DFT results

Within hybrid DFT (HSE06), the B_N-Al_B complex in hexagonal BN (at the measured lattice, charge -1, spin 1/2, about Cs symmetry, nucleus: B with 2 N at 1.46 Å and 1 B at 1.62 Å, 1.62 Å from the atom with the most spin, mean of 2 alike) (remark: in a test radical the isotropic part was over 25% off the all-electron value) is found to have a principal ¹¹B hyperfine value (smallest in size) of -9.66 MHz, a principal ¹¹B hyperfine value (middle in size) of -21.5 MHz, a principal ¹¹B hyperfine value (largest in size) of -24.1 MHz and a core-polarization part of the isotropic ¹¹B hyperfine coupling of -2.20 MHz.